DFT results

Crystal; Space group; Method; Remark; Result
rhombohedral LaNiZnAl; R3m; HSE12+SOC; -; calculated Eg 0.00 eV
trigonal SnGe₃Se₄; P3m1; HSE06; doubtful: it includes the strain energy of another functional's geometry; formation energy per atom -0.19 eV/atom